Computed values

Formula	Space group	Case	Functional	Remark	Residual resistivity [μΩ cm]	Residual resistivity per defect concentration [μΩ cm per % of sites]
Cu (copper)	#225	random substitution of copper by niobium, 12.0 per 100 lattice sites, atoms at rest, averaged over directions	LDA + Kubo-Greenwood on PBEsol geometries	-	123	10
Ta	Im-3m	randomly placed Ge atoms on Ta sites, 6.0 per 100 lattice sites, atoms at rest, averaged over directions	PBEsol + Kubo-Greenwood	-	34.2	5.7
RuAl	Pm-3m	randomly placed Mg atoms on Ru sites, 11.8 per 100 lattice sites, or 24% of the Ru sites, atoms at rest, averaged over directions	r2SCAN + Kubo-Greenwood on PBEsol geometries	-	117	9.9
CuAl2	I4/mcm	randomly placed interstitial F atoms, 2.9 per 100 lattice sites, atoms at rest, averaged over directions	PBEsol + Kubo-Greenwood	not checked against measurements; over 15% unsure, as the sampled cells differ	11.5	4.0